1. cesium cadmium zirconium sulfide (Cs2Cd3Zr2S8) (P-1): r²SCAN density 3.856 g/cc, mean nearest-neighbor separation 2.598 Å, a 6.905 Å, b 8.485 Å, lattice parameter c 8.487 Å, first-shell ⟨d⟩ at the Cd site 2.560 Å